La2 S8 Sb5 Se4 Sr1(101) surface [P1, #1]; DFT (r2SCAN); specific surface energy: 0.26 J/m^2